crystal & symmetry & theory & result \\
\hline
Al3InNP2As & Pm & r²SCAN & mean nearest-neighbour (NN) separation for aluminum 2.110 angstrom; mean nearest-neighbour (NN) separation for indium 2.242 angstrom \\
K$_3$AlGa$_2$Sb$_3$H$_3$ & No. 8 & r²SCAN & mean nearest-neighbour (NN) separation for aluminum 1.657 angstrom; mean nearest-neighbour (NN) separation for gallium 1.633 angstrom \\